First-principles data

Ti2GaC (No. 166)
functional: DFT-PBEsol
formation energy: -0.79 eV/atom

Sr4AgAu3Bi4 (No. 215)
functional: DFT-PBEsol
formation energy: -0.68 eV/atom